Computed values

HfNb3C4 [C2/m, no. 12]
functional: DFT-r2SCAN
ρph(300 K) along the most conductive axis: 26.98 uOhm cm
ratio of the largest to the smallest principal resistivity: 1.08
r2SCAN electron-phonon resistivity at 77 K in the Ziman approximation: 3.29 uOhm cm
temperature coefficient of resistivity (TCR) due to electron-phonon scattering at 300 K, calculated with r2SCAN: 0.420 % per K
Drude relaxation time at 300 K (r2SCAN): 5.0 fs
r2SCAN plasma frequency: 5.86 eV

CrB-type yttrium monosilicide [Cmcm, no. 63]
functional: DFT-r2SCAN
ρph(300 K) along the most conductive axis: 11.55 uOhm cm

MgZr2 [R-3m, no. 166]
functional: DFT-r2SCAN
ρph(300 K) along the most conductive axis: 42.17 uOhm cm

Sc2ZrN3 [Immm, no. 71]
functional: DFT-PBEsol
ρph(300 K) along the most conductive axis: 9.80 uOhm cm
ratio of the largest to the smallest principal resistivity: 1.11
Ziman resistivity ρe-ph at T = 77 K: 0.36 uOhm cm
phonon-limited (1/ρ)(dρ/dT) at T = 300 K: 0.519 % per K
Drude scattering time τ at 300 K: 14.7 fs
DFT-PBEsol intraband plasma frequency: 5.66 eV

ScIrSi [Pnma, no. 62]
functional: DFT-PBEsol
ρph(300 K) along the most conductive axis: 57.19 uOhm cm
ratio of the largest to the smallest principal resistivity: 1.88
Ziman resistivity ρe-ph at T = 77 K: 9.09 uOhm cm
phonon-limited (1/ρ)(dρ/dT) at T = 300 K: 0.383 % per K
Drude scattering time τ at 300 K: 17.2 fs
DFT-PBEsol intraband plasma frequency: 2.03 eV

Zr6Tc5Au [P-3m1, no. 164]
functional: DFT-PBEsol
ρph(300 K) along the most conductive axis: 18.61 uOhm cm
ratio of the largest to the smallest principal resistivity: 1.24
Ziman resistivity ρe-ph at T = 77 K: 2.76 uOhm cm
phonon-limited (1/ρ)(dρ/dT) at T = 300 K: 0.366 % per K
Drude scattering time τ at 300 K: 13.3 fs
DFT-PBEsol intraband plasma frequency: 4.30 eV

NiRh2Zn3 [P4/mmm]
functional: DFT-r2SCAN
ρph(300 K) along the most conductive axis: 5.21 uOhm cm
ratio of the largest to the smallest principal resistivity: 1.42
r2SCAN electron-phonon resistivity at 77 K in the Ziman approximation: 0.97 uOhm cm
temperature coefficient of resistivity (TCR) due to electron-phonon scattering at 300 K, calculated with r2SCAN: 0.358 % per K
Drude relaxation time at 300 K (r2SCAN): 27.4 fs
r2SCAN plasma frequency: 5.56 eV

HfZr3N4 [P-3m1, no. 164]
functional: DFT-PBEsol
ρph(300 K) along the most conductive axis: 13.80 uOhm cm
ratio of the largest to the smallest principal resistivity: 2.55
Ziman resistivity ρe-ph at T = 77 K: 1.69 uOhm cm
phonon-limited (1/ρ)(dρ/dT) at T = 300 K: 0.459 % per K
Drude scattering time τ at 300 K: 33.0 fs
DFT-PBEsol intraband plasma frequency: 2.53 eV

Hf2TaSi2 [P4/mbm, no. 127]
functional: DFT-r2SCAN
ρph(300 K) along the most conductive axis: 14.81 uOhm cm

Fe5Pd [P4/mmm, no. 123]
functional: DFT-PBEsol
ρph(300 K) along the most conductive axis: 18.03 uOhm cm
mean current spin polarization ⟨P⟩ (e-ph scattering only): 84 %
absolute value of the average spin polarisation of the phonon-limited current: 84 %
max. current spin polarization P_max over all directions (e–ph scattering only): 86 %

SmAg2Ge2 [I4/mmm, no. 139]
functional: DFT-r2SCAN
ρph(300 K) along the most conductive axis: 15.11 uOhm cm

Zr2AlN [P6_3/mmc, no. 194]
functional: DFT-r2SCAN
ρph(300 K) along the most conductive axis: 22.50 uOhm cm

MgZr5Ru6 [P-3m1, no. 164], spin-orbit: if heavy
functional: DFT-r2SCAN
ρph(300 K) along the most conductive axis: 7.62 uOhm cm
ratio of the largest to the smallest principal resistivity: 1.18
ρph(77 K) from Ziman's formula (r2SCAN, with any SOC correction): 1.13 uOhm cm
phonon-limited TCR at 300 K (r2SCAN, including any SOC correction): 0.368 % per K
Drude relaxation time at 300 K (r2SCAN, with any spin-orbit correction): 31.5 fs
Drude plasma energy at the r2SCAN level, with any correction for the spin-orbit interaction: 4.40 eV

V5Al2C3 [R-3m, no. 166]
functional: DFT-r2SCAN
ρph(300 K) along the most conductive axis: 16.69 uOhm cm

Tb2Rh4In3 [Cmce, no. 64]
functional: DFT-r2SCAN
ρph(300 K) along the most conductive axis: 58.52 uOhm cm

Li8Cd3 [R-3m, no. 166]
functional: DFT-r2SCAN
ρph(300 K) along the most conductive axis: 19.60 uOhm cm